DFT results

With rev-vdW-DF2, we obtain for Mg2CdGeO4 (P4mm) a formation energy per atom of -1.71 eV/atom.